compound & space group & case & theory & remark & static k value \\
\hline
orthorhombic GaAl$_2$N$_3$ & Imm2, No. 44 & under 20 GPa & r2SCAN+D3(BJ) & - & 7.7 \\
monoclinic Bi$_2$Ge$_2$O$_7$ & C2/m, No. 12 & under 12 GPa & DFT-r2SCAN & - & 21.7 \\
cubic CdO$_2$ & - & -3.6% (110) biaxial strain & r2SCAN+D3(BJ) & - & 9.0 \\
trigonal Ba$_3$Hf$_2$SnO$_9$ & P-3m1, No. 164 & - & DFT-PBEsol & doubtful: two programs disagree under PBEsol & 31.4 \\
tetragonal SrCu$_2$SiS$_4$ & I-42m, No. 121 & +3.6% (001) biaxial strain & DFT-PBEsol & doubtful & 12.0 \\
monoclinic Ba$_2$CdB$_2$O$_6$ & C2/m, No. 12 & +2% strain applied along the [010] axis & DFT-r2SCAN & - & 12.5 \\
rhombohedral Mg$_3$Zn$_2$S$_3$Se$_2$ & R3m, No. 160 & keeping the Cd$_3$Zn$_2$S$_3$Se$_2$ lattice & DFT-PBEsol & - & 8.6 \\
orthorhombic Ca$_2$ZnAsSb & Cmc2$_1$, No. 36 & - & DFT-r2SCAN & doubtful & 17.3 \\